First-principles data

formula; symmetry; case; theory; remark; result
In4GaP4As; Imm2; (100) surface, 6.2 Å film; r2SCAN; -; theoretical electronic band gap 0.61 eV
tetragonal NaCuZnSnS₄; I4̄; -; PBEsol; -; bulk modulus B0 58 GPa
rhombohedral CoPt₂Ni₂; R3m; -; SOGGA; -; "mean density of states in a window of roughly ±0.4 eV centred on EF 1.364 states/eV per atom; DOS spin polarization near EF -56.33 %; maximum atom-resolved spin moment 1.884 Bohr magnetons"
Cd3ZnSe3Te; Cm; (010) surface, 4.3 Å film; HSE06; -; "⟨dNN⟩ 2.512 Å; separation of the film's two opposite outermost atomic planes 3.113 Å; min. internuclear distance 2.386 Å"
tetragonal U₂PtC₂(110); I4/mmm; 7.4 Å film; PBEsol; -; "mean density of states in a window of roughly ±0.2 eV centred on EF 1.999 states/eV per atom; DOS spin polarization near EF 70.62 %; maximum atom-resolved spin moment 1.170 Bohr magnetons"
Ca2Pt4GaSi3; C222; In substituting for Si (5-fold site), 1 in 9; r2SCAN; doubtful; ΔE_sub 0.66 eV
rhombohedral HgInPSe(112̄0); R3m; 10.5 Å film; PBEsol; -; EA 4.53 eV
triclinic CaPt₅Sb; P1̄; Ca_Pt (q = 0) defect (12-fold site), 42-atom cell, from the pure elements; vdW-DF-C09; doubtful: it includes the strain energy of another functional's geometry; energy of formation -2.00 eV
TiTa4W5; P4/mmm; -; PBEsol; -; atomic volume 16.3 Å3/atom
hexagonal HfPdSi(101̄0); P6̄2m; 18.9 Å film; rev-vdW-DF2; doubtful: it includes the strain energy of another functional's geometry; surface energy σ 2.20 J m-2
AlB2-type YB2; P6/mmm; Ba substituting for Y, 1 in 8; r2SCAN; -; ΔE_sub 4.87 eV
monoclinic LiZnCl₃; C2/m; Xeᵢ (q = 0) defect, 30-atom cell, from the pure elements; HSE06+D3(BJ); doubtful: it includes the strain energy of another functional's geometry; energy of formation 1.88 eV